Simulation summary

## unsupported (100) nanosheet comprising 6 cationic layers of antipolar Pbca-ZrO₂, 2 adsorbed HF per face per 27 Å² surface unit cell, indices based on a 10.1 × 5.3 × 5.1 Å unit cell
one-shot HSE06 on r2SCAN+rVV10 orbitals and geometries results
remark: this method missed its lab check; sensitive to the arrangement of H; the k-mesh can miss a band edge
ionisation energy I from bulk Ev (mean of top and bottom faces): 8.79 eV

## freestanding Ga₂O₃ membrane with (100) faces and 2 cation layers, taken from the β polymorph (C2/m), Miller indices referred to a 12.2 × 3.0 × 5.8 Å cell, clean surface
r2SCAN+rVV10 results
remark: the same calculation in HSE06 missed its lab check; the k-mesh can miss a band edge
ionisation energy I from bulk Ev (mean of top and bottom faces): 7.40 eV

## isolated slab with 4 metal-atom layers built from bulk ferroelectric Pca21 Hf₀.₅Zr₀.₅O₂ in the (001) orientation, polar along c, alternating Hf/Zr cation planes, 26 Å² surface cell with 2 H₂O added per face, faces named after the polarization direction as cut
HSE06 on r2SCAN+rVV10 geometries results
remark: not checked against measurements; the film left that phase as it relaxed, and what it became depends on the search; sensitive to the arrangement of H; the k-mesh can miss a band edge
ionization potential (IP) on the positive-polarization side: 5.77 eV
ionization energy of the negative polar surface: 5.76 eV
electron affinity (positive polarization face): 0.68 eV
Eea (negatively polarised face): 0.67 eV
theoretical band gap (counting any surface states): 5.09 eV

## isolated slab with 5 metal-atom layers built from bulk ferroelectric Pca21 HfO₂ in the (100) orientation, polar c axis, bare surfaces
one-shot HSE06 on r2SCAN+rVV10 orbitals and geometries results
remark: not checked against measurements; the k-mesh can miss a band edge
ionisation energy (mean of both faces): 8.43 eV
EA (average of both surfaces): 2.88 eV
theoretical band gap (counting any surface states): 5.55 eV

## a free-standing (110) film of 13 cation layers cut from anatase (I41/amd) TiO2, bare
HSE06 on r2SCAN+rVV10 geometries results
remark: not checked against measurements; the k-mesh can miss a band edge
ionisation energy (mean of both faces): 7.99 eV
EA (average of both surfaces): 4.17 eV
theoretical band gap (counting any surface states): 3.81 eV

## free-standing wurtzite (P6_3mc) AlN(101̄0) slab with 6 cation layers, 2×1 supercell, 4 H₂O adsorbed on each surface per 31 Å² cell
one-shot HSE06 on r2SCAN+rVV10 orbitals and geometries results
remark: not checked against measurements; sensitive to the arrangement of H; the k-mesh can miss a band edge
ionisation energy (mean of both faces): 6.57 eV
EA (average of both surfaces): 1.92 eV
theoretical band gap (counting any surface states): 4.65 eV

## unsupported (001) slab of rutile GeO₂ (space group P42/mnm) containing 9 cation layers, clean surface
one-shot HSE06 on r2SCAN+rVV10 orbitals and geometries results
remark: this method missed its lab check; the k-mesh can miss a band edge
ionisation energy I from bulk Ev (mean of top and bottom faces): 8.01 eV

## free-standing (10-11) film of 2 cation layers cut from hexagonal (P-3m1) La2O3, Miller indices referred to a 3.9 × 3.9 × 6.1 Å cell, clean surface
one-shot HSE06 on r2SCAN+rVV10 orbitals and geometries results
remark: not checked against measurements; the film left that phase as it relaxed, and what it became depends on the search; the k-mesh can miss a band edge
ionisation energy (mean of both faces): 5.71 eV
EA (average of both surfaces): 1.21 eV
theoretical band gap (counting any surface states): 4.50 eV

## cubic MgO (110) slab model (rock salt, Fm-3m, 7 cation layers, no substrate), clean surface
r2SCAN+rVV10 results
remark: the same calculation in HSE06 missed its lab check; the k-mesh can miss a band edge
ionisation energy I from bulk Ev (mean of top and bottom faces): 5.90 eV

## a free-standing (100) film of 5 cation layers cut from body-centred tetragonal (P42/mnm) GaN, indexed on a 5.5 × 5.5 × 3.2 Å cell, bare
r2SCAN+rVV10 results
remark: not checked against measurements; the k-mesh can miss a band edge
ionisation energy (mean of both faces): 5.83 eV
EA (average of both surfaces): 3.59 eV
theoretical band gap (counting any surface states): 2.24 eV

## free-standing α-Al₂O₃ in the corundum structure (R3̄c, (011̄2) slab, thickness = 14 cation layers), Miller indices referred to a 4.8 × 4.8 × 13.0 Å cell, clean surface
r2SCAN+rVV10 results
remark: not checked against measurements; the k-mesh can miss a band edge
ionisation energy (mean of both faces): 6.58 eV
EA (average of both surfaces): 1.73 eV
theoretical band gap (counting any surface states): 4.86 eV